Simulation summary

r2SCAN+rVV10 predicts that Sn adatom on free-standing O-doped 1H-MoSe2 monolayer (one upper-face Se replaced by O) (at the top of the penetration barrier) has a height relative to the layer mid-plane (negative below) of -0.97 angstrom, a Bader charge on the Sn atom of 0.75 e, a Hirshfeld magnetic moment of Sn of 0.00 μ_B, a total spin moment M_tot of 0.0 μ_B, a shortest Sn–Se distance d_min of 2.41 angstrom and a shortest Sn–Mo distance d_min of 2.53 angstrom. r2SCAN+rVV10 predicts that h-BN monolayer, free-standing, with a 21.8° tilt grain boundary of 5- and 7-membered rings with like-atom N-N bonds, and one V atom (relaxed adsorption geometry, approach from above) (remark: this method missed its lab check) has a height relative to the layer mid-plane (negative below) of 2.28 angstrom.